Computed values

DFT-HSE06 predicts that Pd2AuSn4 [R-3m] has an average DOS within approximately ±0.2 eV of the Fermi level of 0.297 states/eV per atom.
OFR2 predicts that the Sn_In defect in AlInPd4La2 [No. 164] (substituted fraction x = 1/4) (remark: doubtful: it includes the strain energy of another functional's geometry) has a substitution energy E_sub of -0.14 eV.
r²SCAN+SOC predicts that a neutral C interstitial in Pd4Cu3Ga [I4/mmm] (32-atom cell) has an average DOS within approximately ±0.4 eV of the Fermi level of 0.346 states/eV per atom.
r²SCAN+D3(BJ) gives a 2D sheet of magnesium molybdate [No. 15] (2 ML) a cleavage energy Ecl of 0.44 J m⁻².